Within r2SCAN on HSE06 geometries, C_i in baddeleyite-type hafnium(IV) oxide (charge +3, spin 1/2, about C1 symmetry, nucleus: O with 1 C at 1.36 Å and 3 Hf at 2.19 to 2.33 Å, 1.36 Å from the atom with the most spin) (remark: this charge is never the stable one) is found to have a quadrupole coupling eQVzz/h of ¹⁷O of -7.62 MHz and a net spin on the atom (in its Voronoi cell) of 0.096 electrons.
Within r2SCAN on HSE06 geometries, a nearest-neighbor As_Si–Mg_Si pair in α-quartz silicon(IV) oxide (charge 0, spin 1/2, about C1 symmetry, nucleus: O with 2 Si at 1.61 to 1.63 Å, 5.03 Å from the atom with the most spin) (remark: HSE06, which gave the structure, may spread the hole too far) is found to have a quadrupole coupling eQVzz/h of ¹⁷O of -4.96 MHz and a net spin on the atom (in its Voronoi cell) of 0.035 electrons.
A nearest-neighbor V_O–V_Zn pair in InGaZnO4 (indium gallium zinc oxide) [#10] (Ga and Zn ordered in rows, charge +1, spin 1/2, on the O site with 2 Ga and 2 Zn at a mean 1.99 Å, about C1 symmetry, nucleus: O with 2 Ga at 1.84 Å and 1 Zn at 2.20 Å, 3.01 Å from the atom with the most spin) was studied in r2SCAN on HSE06 geometries, where its quadrupole coupling eQVzz/h of ¹⁷O equals -3.94 MHz and its net spin on the atom (in its Voronoi cell) equals 0.103 electrons.
Within r2SCAN on HSE06 geometries, Si_Zr in monoclinic zirconium(IV) oxide (charge -1, spin 1/2, about C1 symmetry, nucleus: O with 3 Zr at 2.06 to 2.17 Å, 2.82 Å from the atom with the most spin) is found to have a quadrupole coupling eQVzz/h of ¹⁷O of -0.99 MHz and a net spin on the atom (in its Voronoi cell) of 0.031 electrons.
Within HSE06 hybrid DFT, a nearest-neighbor V_Hf–V_O pair in hafnon (hafnium(IV) silicate) (charge -3, spin 1/2, about Cs symmetry, nucleus: O with 1 Si at 1.63 Å and 2 Hf at 2.19 to 2.28 Å, 1.63 Å from the atom with the most spin) (remark: the sign means little, as η is near 1) is found to have a quadrupole coupling eQVzz/h of ¹⁷O of 3.35 MHz and a field-gradient asymmetry η of 0.95.
Within r2SCAN on HSE06 geometries, a nearest-neighbor N_O–V_O pair in monoclinic gallium sesquioxide (charge 0, spin 1/2, on the O site with 3 Ga at a mean 1.91 Å and the O site with 4 Ga at a mean 2.01 Å, about Cs symmetry, nucleus: O with 3 Ga at 1.83 to 1.94 Å, 4.3 Å from the atom with the most spin) (remark: this charge is never the stable one) is found to have a quadrupole coupling eQVzz/h of ¹⁷O of 5.11 MHz and a net spin on the atom (in its Voronoi cell) of 0.004 electrons.
Within DD-PBE0 on HSE06 geometries, N on O's site next to N on O's site in bixbyite In2O3 [Ia-3] (charge +1, spin 1/2, about C2 symmetry, nucleus: O with 4 In at 2.11 to 2.24 Å, 2.92 Å from the atom with the most spin, mean of 2 alike) is found to have a quadrupole coupling eQVzz/h of ¹⁷O of 1.07 MHz and a net spin on the atom (in its Voronoi cell) of 0.005 electrons.